r2SCAN meta-GGA run on Al3Ni2Ru2Ti (space group #38) finished: a-axis length = 3.028 Å, lattice parameter b = 11.85 Å, length of lattice vector c = 5.757 Å